S solute at the Σ3 (112)[1-10] STGB in fcc Ir, most energetically favourable site, 1 impurity atom per 0.72 nm² by r2SCAN → distance from the S solute to the nearest Ir atom 2.30 angstrom, atoms-in-molecules (AIM) charge of the S solute atom -0.20 e, S solute Voronoi volume 15.8 Å3